Calculated properties

1. CH adsorbed on Ru(0001) precovered with 7.9 F per nm², 1.02 nm² cell: r2SCAN+rVV10//rev-vdW-DF2 (remark: the same calculation in rev-vdW-DF2 missed its lab check on clean surfaces) formation energy ΔE_f with respect to gaseous CH4 and H2 0.54 eV, ΔE_ads relative to the clean surface (positive = weaker adsorption) 0.10 eV
2. CH3CCHC(C)O adsorbed on Mo(321): r2SCAN+rVV10//rev-vdW-DF2 (remark: the same calculation in rev-vdW-DF2 missed its lab check) formation energy E_f with respect to gaseous CH4, H2O and H2 3.55 eV